formula & space group & system & functional & remark & result \\
\hline
hexagonal La2O3 & - & interstitial oxygen paired with silicon on the lanthanum site, energetically preferred configuration in each charge state & hybrid DFT (HSE06) & not checked against measurements & relaxation volume in charge state -1 with the Fermi level at the valence band maximum 9.4 Å3; relaxation volume in charge state -1 with the Fermi level at the conduction band minimum 8.6 Å3; dE_f/dε_∥ ((001) biaxial strain, tension positive, charge state -1, E_F = E_VBM) 84 meV/%; rate of change of the formation energy with uniaxial-stress tensile strain along [100], q = -1, Fermi energy at the valence band edge, lowest value over orientations -14 meV/%; formation energy change per unit tensile strain under [100] uniaxial stress, highest value over orientations, q = -1, E_F at the valence band maximum 67 meV/% \\
ferroelectric o-phase (Pca21) Hf0.5Zr0.5O2 (001) layer between two grounded W (110) contacts & - & 8 cation planes thick, ordered alloy, bcc W strained to fit the film, abrupt single-domain model, polarization counted from cubic fluorite, with Ta in place of all the outermost cations and 1/2 O added for each outermost cation at its top interface, at the bottom electrode & RPBE on r2SCAN+rVV10 geometries & the same calculation in r2SCAN+rVV10 missed its lab check; includes any change in the interface's bonding & change in electron Schottky barrier height on polarization reversal (P away from minus toward the electrode) -0.40 eV \\
gaseous GeMe2(SMe) & - & name: (methanethiolato)dimethylgermanium & ωB97M-V//ωB97X-D3(BJ) & not checked against measurements & EA_ad 1.72 eV \\
near-interface oxygen vacancy at SiO2/4H-SiC(1-100) & - & at a depth of 5.5 Å in amorphous SiO2 from interface 2, 2-fold coordinated by Si & TASK & one site in one model; shallow levels aren't counted & most stable defect charge state at the valence-band edge of 4H-SiC 2 e; thermodynamically stable charge state with the Fermi level at the 4H-SiC CBM 0.00 e \\
gas-phase dissociative ionization e⁻ + AlCl(SMe) → AlCl⁺ + SMe + 2 e⁻ & - & - & B2GP-PLYP-D3(BJ)//ωB97X-D3(BJ) & not checked against measurements & 0 K thermochemical limit for the reaction 10.93 eV \\
GaN (wurtzite), Ge content 6.25% of cation sites, compensating cation vacancies 2.08% of cation sites & - & zero stress, single Ga44Ge3N48 SQS, homogeneous polarization switching via the nonpolar h-BN-like phase & DFT-PBEsol & the same calculation in r2SCAN+rVV10 missed its lab check; real films switch at far lower fields & intrinsic coercive field for forward switching, from the steepest slope of the energy path 37.2 MV/cm; intrinsic coercive field for backward switching, from the steepest slope of the energy path 37.2 MV/cm \\
reaction Ti(N(CH3)2)2Cl* + AlH(CH3)2Cl* → Ti(N(CH3)2)2(CH3)Cl* + AlH(CH3)Cl* on Al-terminated Al3Ti(110) & - & - & optB88-vdW//rev-vdW-DF2 & this method puts whole depositions too far uphill & reaction energy with each species adsorbed separately 0.01 eV \\
amorphous SiO2 surface at a coverage of 4.1 OH per nm² & - & adsorbed atomic O, surface coverage 0.69 nm⁻² & r2SCAN on r2SCAN+rVV10 geometries & one small patch, and a learned potential made the glass; the surface is metastable, as it has a lower form; a bond of the surface opens & change in vacuum level on adsorption (after minus before) -0.06 eV \\
unsupported 8-cation-layer (110) slab cleaved from ferroelectric o-ZrO2 (Pca21) & - & polar axis [001], no adsorbates & one-shot HSE06 on r2SCAN+rVV10 orbitals and geometries & not checked against measurements; the k-mesh can miss a band edge & two-surface average ionization energy (IE) 6.58 eV; mean electron affinity of the two faces 1.40 eV; theoretical E_gap (counting any surface states) 5.18 eV \\
the reaction 3 Ir(CH2CHCH2)3(g) + SiH2Cl2(g) → Ir3Si(s) + 9/2 CH3CHCH2(g) + 9/2 CH2CCH2(g) + 2 HCl(g) & - & - & ωB97M-V with measured sublimation enthalpies and rev-vdW-DF2's formation energy of the solid & this method missed its lab check & enthalpy change of the reaction at 298 K 1.70 eV \\
2H-MoS2 & P63/mmc & silver on the molybdenum site & hybrid DFT (HSE06) & this charge state isn't settled & d_NN(Ag–S) at q = -5 2.52 Å; magnitude of the Ag displacement from its lattice site for defect charge -5 0.24 Å \\
an isolated pair of neutral Ne and Os atoms & - & lowest electronic state found, relative to the separate atoms & scalar-relativistic LDA & not checked against measurements; lacks spin-orbit coupling, which matters here & interaction energy at a separation of 2.6 Å 0.054 eV; interaction energy at a separation of 2.8 Å -0.004 eV; interaction energy at a separation of 3 Å -0.029 eV \\
gas-phase reaction Al(CH3)ClI → AlCl + CH3I & - & - & RPBE//PBE0-D3(BJ) & the same calculation in ωB97M-V missed its lab check on main-group barriers & enthalpy barrier at 298 K for one step 343.6 kJ mol⁻¹ \\
the gas-phase dissociative ionization e⁻ + HfClBr2 → HfClBr⁺ + Br + 2 e⁻ & - & - & CCSD(T)//ωB97X-D3(BJ) & not checked against measurements & 0 K thermochemical limit for the reaction 11.97 eV \\
a-InGaO (In:Ga = 3:1) & - & In atom (with a share of the trapped electrons; neighbours O at 2.15, 2.18, 2.21 and 2.29 Å; nearest metal In at 3.12 Å; 3.82 Å from the defect) at interstitial H (charge -1; as a hydroxyl; nearest metals In at 2.6 Å, In at 2.6 Å, In at 3.2 Å, Ga at 3.2 Å and In at 3.3 Å) & HSE06 ΔSCF on r2SCAN geometries & not checked against measurements; a learned potential made the glass; it may ionize in a larger cell; metals trap two of the electrons, and in HSE06 such forms are almost never as stable as charge +1; without the cell's charged background, about 0.2 eV higher per unit of positive charge & ΔBE(In 3d) relative to the In mean in the defect-free film -0.32 eV \\
SrTiO3 in its perovskite form & - & (111) film clamped to the lattice of SrNbO3, space group Cc, pseudocubic axes a ≤ b ≤ c & DFT (LDA) & the same calculation in PBEsol on the r2SCAN+rVV10 structure missed its lab check & high-frequency dielectric constant along a 5.87; optical dielectric constant along the b axis 6.02; ε_∞ along c 6.05 \\